First-principles data

- monoclinic zirconium dioxide, silicon-carbon pair (SiZr–CO), charge -1, spin 1/2, on the O site with 4 Zr at a mean 2.21 Å, about C1 symmetry, nucleus: O with 3 Zr at 2.03 to 2.13 Å, 2.71 Å from the atom with the most spin: DFT-HSE06 (remark: this charge is never the stable one) net p spin on the atom (in its PAW sphere) 0.010 electrons
- α-aluminum oxide (R-3c, rhombohedral), magnesium-carbon pair (MgAl–CO), charge -1, spin 1, about C1 symmetry, nucleus: O with 4 Al at 1.85 to 1.97 Å, 2.69 Å from the atom with the most spin: DFT-HSE06 net p spin on the atom (in its PAW sphere) 0.029 electrons
- ferroelectric orthorhombic hafnia, yttrium-tantalum pair (YHf–TaHf), charge +1, spin 1/2, about C1 symmetry, nucleus: O with 2 Hf at 2.11 to 2.15 Å, 1 Y at 2.37 Å and 1 O at 2.38 Å, with the most spin: DFT-HSE06 (remark: the electron may be partly the host's own) net p spin on the atom (in its PAW sphere) 0.554 electrons